DFT results

Formula	Space group	Case	Functional	Result	lab value
Co2P5O15	P2/c	-	r2SCAN+U	formation energy -2.16 eV per atom	-
MgLaCa	P4/nmm	-	r2SCAN+rVV10	V/N 33.9 Å^3/atom	-
CuHf3O	Cmcm	-	r2SCAN	bulk modulus B_0 170 GPa	-
NaBiO2	C2/c	-	HSE06	minimum vertical separation between the two lowest conduction bands near the CBM (HSE06, up to 5 eV) 1.40 eV	-
InAsS3	Cmc21	-	r2SCAN with the gap of HSE06, with independent particles	largest principal refractive index in the long-wavelength limit 3.37; single-oscillator energy E_0 4.0 eV	-
TcZr4	I4/m	-	r2SCAN	shear modulus μ 48 GPa; Young's modulus E 126 GPa	-
MoDySr2O6	P21/c	-	r2SCAN+rVV10	formation energy -3.13 eV per atom	-
β-gallium(III) selenide	Cc	-	r2SCAN+rVV10	calculated bandgap 1.58 eV	band gap 2.04 eV (β, 77 K, indirect, electroabsorption)
SnSbSe(100) surface	C2/m	-	r2SCAN+rVV10	ionization energy 4.93 eV	-
Pd5Si2	C2/c	-	r2SCAN	bulk modulus B_0 166 GPa	-
MoAl2O6	P42/mnm	wavelength: 193, thickness: 2000, diameter: 80, bias: 5, gap: HSE06, bands: hse06	a photodiode's simulation (drift-diffusion, with HSE06's gap and carriers and r2SCAN's spectrum)	photodiode cut-off frequency 2.76 GHz; quantum efficiency at a wavelength of 193 nm 100 %; product of 3 dB bandwidth and QE 2.76 GHz; saturation photocurrent density 365.9 A/cm²	-
SnHgTl2Te4	I-42m	-	r2SCAN+rVV10	bulk modulus B_0 27 GPa	-